DFT results

## TaVMoRu (P4mm, #99)
PBEsol results
lowest optical phonon at the zone centre (negative if imaginary): 126.6 cm⁻¹

## Fe2SnGe (Fm-3m, #225), in the Fe2AlGe lattice
PBEsol results
lowest optical phonon at the zone centre (negative if imaginary): 242.3 cm⁻¹